Simulation summary

* cubic Ni2AuGa (Fm-3m, cubic): DFT-PBEsol (remark: without LO-TO splitting) highest phonon wavenumber at q = 0 (without LO–TO splitting) 216 cm⁻¹
* tetragonal MgZr2Sn (P4/mmm, tetragonal): DFT (r2SCAN) mean atomic volume 21.7 Å^3/atom
* Sr2Pt3Sn (R-3m): DFT (r2SCAN) formation energy -0.89 eV per atom
* trigonal NbWMoO9 (P3m1, trigonal): DFT-PBEsol (remark: doubtful) formation energy -2.09 eV per atom
* ReTiB2 (Amm2): PET-OMat-S (machine-learned potential) frequency of the lowest Γ-point optical mode (negative values denote imaginary frequencies) 218.9 cm⁻¹
* orthorhombic PbSi3CGe3 (Amm2, orthorhombic): PET-OMAD-S (machine-learned potential) mean atomic volume 18.9 Å^3/atom
* tetragonal CrNi4 (I4/m, tetragonal): TM DOS within ~0.4 eV of EF 1.356 states/eV per atom
* MgSnTe2 (R-3m), at 2 GPa: DFT (LDA) DOS within ~0.2 eV of EF 0.033 states/eV per atom
* monoclinic ordered Ga1.5Al0.5Se0.5TeS1.5 (Cm, monoclinic): PET-OMat-S (machine-learned potential) transverse sound velocity vt of the polycrystalline aggregate 2.057 km/s, θD^el 225.9 K
* Ti3ReNi2 (P4/mmm): DFT-PBEsol mean atomic volume 13.7 Å^3/atom
* triclinic NO2 (nitrogen dioxide) (P-1, triclinic), pressurized to 4 GPa: HSE06+D3 longest O–X distance (X = first-shell neighbor) 1.188 Å
* orthorhombic TiIrPtCo (Pmmm, orthorhombic): DFT (r2SCAN) mean atomic volume 13.5 Å^3/atom
* monoclinic Ca4PAsI2 (P2/m, monoclinic): DFT (LDA) formation energy -1.62 eV per atom
* NiPt2Au9 (C2/m), +3% biaxial strain in the (001) plane, other dimensions held: DFT (r2SCAN) mean NN distance 2.833 Å, shortest Ni–X distance (X in the first shell) 2.783 Å, longest Ni–X distance (X = first-shell neighbor) 2.952 Å
* WZnAl2 (I-4m2), +2% biaxial strain in the (001) plane, other dimensions held: DFT (r2SCAN) calculated E_gap 0.00 eV
* BiSbSiO5 (Cm): DFT-PBEsol average distance from Bi to its 6 nearest neighbors 2.373 Å, average distance from Sb to its 6 nearest neighbors 2.309 Å
* tetragonal MgZn2O3 (I-4m2, tetragonal): DFT (r2SCAN) a-axis lattice constant 3.236 Å, unit cell dimension c 13.56 Å, D_calc 4.748 g/cm3, mean NN distance 1.970 Å, shortest Zn–X distance (X in the first shell) 1.978 Å, longest Zn–X distance (X = first-shell neighbor) 1.982 Å
* hexagonal Mg3Ir2RhSi3 (P-62m, hexagonal): DFT (r2SCAN) (remark: doubtful) electron-phonon resistivity at 300 K 42.2 μΩ·cm
* tetragonal CsPb2F5 (I4/mmm, tetragonal), -0.8% [100] uniaxial strain: DFT-PBEsol (remark: without LO-TO splitting) highest phonon wavenumber at q = 0 (without LO–TO splitting) 310 cm⁻¹
* rhombohedral Sr2BiSbO6 (R-3, rhombohedral), pressurized to 2 GPa: DFT-PBEsol mean atomic volume 14.5 Å^3/atom
* Ca2Zn2Al (Immm): DFT (LDA) (remark: without LO-TO splitting) highest phonon wavenumber at q = 0 (without LO–TO splitting) 318 cm⁻¹
* monoclinic ScInSb2Se6 (Pm, monoclinic): rVV10 bulk modulus B0 36 GPa
* tetragonal ordered Hf0.75Zr0.25VGe (I4mm, tetragonal): HSE12 DOS within ~0.4 eV of EF 0.290 states/eV per atom, E_mix (ref. HfVGe and ZrVGe, both P4/nmm) -0.146 meV/atom
* cubic W (tungsten) (Pm-3n, cubic), -1.5% (001) biaxial strain: spline MEAM (force field) elastic strain energy 15.96 meV/atom, direction-averaged in-plane stress σip (positive for tension) -10.84 GPa
* PbB2GeO6 (R-3): RPA@r2SCAN formation energy -2.15 eV per atom
* orthorhombic V2Mn3Al (Cmmm, orthorhombic), +1.6% [100] uniaxial strain: r2SCAN+rVV10 (remark: doubtful) DOS within ~0.2 eV of EF 0.339 states/eV per atom, spin polarization near EF 49.39 %, largest local magnetic moment (spin contribution) 3.180 μ_B
* rhombohedral SrRuHgH6 (R3m, rhombohedral): AM05 frequency of the lowest Γ-point optical mode (negative values denote imaginary frequencies) 76.03 cm⁻¹
* orthorhombic ordered AlP0.5As0.5 (Pmc2_1, orthorhombic): DFT (r2SCAN) longest Al–X distance (X = first-shell neighbor) 2.459 Å
* tetragonal NbAg2Cu (P4/mmm, tetragonal), at the lattice parameters of NbRu2Cu: HISS DOS within ~0.2 eV of EF 0.368 states/eV per atom, spin polarization near EF -45.93 %, largest local magnetic moment (spin contribution) 1.909 μ_B
* trigonal Ni9In2Sb (P-3m1, trigonal): PET-OMat-S (machine-learned potential) transverse sound velocity vt of the polycrystalline aggregate 2.675 km/s, θD^el 379.8 K
* tetragonal La2PtCuN (P4/mmm, tetragonal): PET-OMat-S (machine-learned potential) (remark: without LO-TO splitting) highest phonon wavenumber at q = 0 (without LO–TO splitting) 638 cm⁻¹
* tetragonal KNaCdS2 (I-4m2, tetragonal): SCAN+rVV10 calculated Eg (direct) 1.895 eV